We ran AMSET (r2SCAN's bands fitted to HSE06's, with spin-orbit coupling) on KHf2SbS6 (C2/m) (temperature: 600, bands: hse06, carriers: electrons, doping: 21) and found that its Seebeck coefficient at 600 K and an electron concentration of 10²¹ cm⁻³ (AMSET) is -175 uV/K, its (S²σ)_max (n-type, T = 600 K, AMSET) is 24.1 μW/(cm K²), its n-type PF_max at 600 K (AMSET, best axis) is 36.7 μW/(cm K²), its best-to-worst-axis S²σ ratio at 600 K from AMSET, at the electron concentration that maximizes the best-axis S²σ is 15.1 and its zT_max (n-type, 600 K, assumed κ_lat) is 0.84.